Computed values

At the GW (G₀W₀@PBE) level, fluorite-type strontium fluoride shows a calculated band-gap energy of 10.18 eV.

At the HSE06@PBE level, GaAlN2 in P3m1 shows a calculated band-gap energy of 4.20 eV.

According to HSE06, C₂HfSi in R3m, #160 (+1.2% biaxial strain in the (0001) plane) has a calculated band-gap energy of 2.10 eV.

According to optB88-vdW, half-Heusler LuPtSb has a calculated band-gap energy of 0.00 eV.

At the GW (G₀W₀@PBEsol) level, BGaP₂ in R3m, #160 shows a calculated band-gap energy of 0.99 eV.

At the r2SCAN level, HfN₄Zr₃ in P4/mmm, #123 shows a calculated band-gap energy of 0.00 eV.

At the PBE level, Br₆Cs₂NaY in Fm3̄m, #225 (on the lattice of Cs2NaYCl6) shows a calculated band-gap energy of 4.14 eV.

At the GLLB-SC level, C₃Si₂Ti in I4̄m2, #119 (+3% biaxial strain in the (001) plane, other dimensions held) shows a calculated band-gap energy of 1.80 eV.